DFT results

formula  space group  theory  principal component of the electric field gradient at the lanthanum site [×10²¹ V/m²]  EFG asymmetry parameter η at the La site  La NQCC (absolute value) [MHz]  position of the highest-frequency peak in the lanthanum NQR spectrum [MHz]  principal component of the electric field gradient at the ruthenium site [×10²¹ V/m²]  EFG asymmetry parameter η at the Ru site
RuLaPN  P4/nmm  r²SCAN  -15.1  0.00  75.4  16.2  3.53  0.00